First-principles data

The (001) surface of Zr2Nb12N (P4mm) was studied in r2SCAN, where its E_surf equals 1.68 J m-2. The (100) surface plane of orthorhombic Cl5CsGe2 (Pmn2_1) was studied in r2SCAN+rVV10, where its E_surf equals 0.11 J m-2. Within r2SCAN, the (10-11) surface plane of rhombohedral Ce3La9N13 (R3) is found to have an E_surf of 0.73 J m-2. Within r2SCAN+rVV10, the (110) surface of Ag3Sn2Ge3P6 (I-43m) is found to have an E_surf of 1.04 J m-2. The (110) surface plane of monoclinic AlCaLiMgS4 (Pc) was studied in r2SCAN, where its E_surf equals 0.60 J m-2. The (110) surface plane of tetragonal ordered Ge0.0625Si0.9375C (P-42m) was studied in r2SCAN, where its E_surf equals 3.15 J m-2. The (110) surface of ScHfZrN3 (I4mm) was studied in r2SCAN, where its E_surf equals 1.60 J m-2. The (201) surface of LiMg2Sc2AsS4 (C2/m) was studied in r2SCAN+rVV10, where its E_surf equals 0.72 J m-2.